DFT results

alpha-Ge, Pt interstitial, uncharged defects at 1E20/cm3, 300 K, relaxation-time approx. by HSE06 (partly with r2SCAN force constants) + T-matrix and Boltzmann transport (remark: the same calculation in r2SCAN missed its lab check; from a small supercell, whose images affect the defect strongly; rough, as an atom is too loosely held to be harmonic) → phonon frequency f_50 at 50% of the accumulated κph 0.86 THz, phonon MFP at 50% thermal conductivity accumulation 530 nm
ZnInGaO4 (R3m), interstitial B, ordered model, charge +3, no free-carrier scattering, 1e20 defects/cm³, 300 K, relaxation-time approximation by r2SCAN + T-matrix and Boltzmann transport (remark: this method missed its lab check on dopants that give free carriers; the defect's scattering is probably a little low; the real, disordered material conducts heat much less well) → phonon frequency f_50 at 50% of the accumulated κph 1.2 THz, phonon MFP at 50% thermal conductivity accumulation 290 nm
zinc-blende Ge0.5Si0.5, Si-site Co, ordered model, q = 0, 1 unpaired electron(s), 1×10²⁰ cm⁻³ defects, T = 300 K, RTA by r2SCAN + T-matrix and Boltzmann transport (remark: this method missed its lab check; leaves out scattering by the defect's spin or reorientation; rough, as its electronic state depends on the k-points; the real, disordered material conducts heat much less well) → phonon frequency f_50 at 50% of the accumulated κph 2.2 THz, phonon MFP at 50% thermal conductivity accumulation 100 nm
zinc-blende InAs (#216), Zn interstitial, defect charge +2, conc. 1E20 cm-3, temp. 300 K, relaxation-time approx., w/o free-carrier scattering by PBEsol (partly with r2SCAN force constants) + T-matrix and Boltzmann transport (remark: the same calculation in r2SCAN missed its lab check on dopants that give free carriers; the defect's scattering is probably a little low; the host's gap nearly or wholly closes in this functional) → phonon frequency f_50 at 50% of the accumulated κph 0.80 THz, phonon MFP at 50% thermal conductivity accumulation 400 nm